Simulation summary

With rev-vdW-DF2 with spin-orbit coupling, we obtain for 6-layer WS2 stacked AbA BcB CaC BcB AbA BcB from bottom to top (atomic planes listed from the bottom, A/B/C for anions and a/b/c for cations) (remark: not checked against measurements) a V_2 − V_1 (mean electrostatic potential at each layer's atoms, layers numbered from the bottom) of -51.7 mV, a V_3 − V_2 (mean electrostatic potential at each layer's atoms, layers numbered from the bottom) of -59.6 mV, a V_4 − V_3 (mean electrostatic potential at each layer's atoms, layers numbered from the bottom) of 59.7 mV, a V_5 − V_4 (mean electrostatic potential at each layer's atoms, layers numbered from the bottom) of 60.0 mV and a V_6 − V_5 (mean electrostatic potential at each layer's atoms, layers numbered from the bottom) of -67.9 mV.